## reaction (MeCp)* → cyclo[C(CH2)CHCHCHCH]* + H* on Si-terminated ZrSi2(021) (axes c < a < b)
harmonic transition-state theory on r2SCAN+rVV10//rev-vdW-DF2 results
remark: the same calculation in rev-vdW-DF2 missed its lab check on barriers
log10 of the forward rate constant in s⁻¹ (200 °C): 1.9
log10 of the forward rate constant in s⁻¹ (300 °C): 3.7
log10 of the forward rate constant in s⁻¹ (400 °C): 5.0
log10 of the backward rate constant in s⁻¹ (300 °C, per site at unit coverages): -1.7

## the reaction HfF4(g) + 8 SiH3Cl(g) → HfSi2(s) + 4 SiCl2(g) + 2 SiF2(g) + 12 H2(g)
rev-vdW-DF2 results
remark: this method missed its lab check, putting depositions too far uphill
electronic reaction energy: 7.33 eV
reaction free energy with each gas at 1 bar (200 °C): 1.53 eV
reaction free energy with each gas at 1 bar (300 °C): 0.46 eV
reaction free energy with each gas at 1 bar (400 °C): -0.63 eV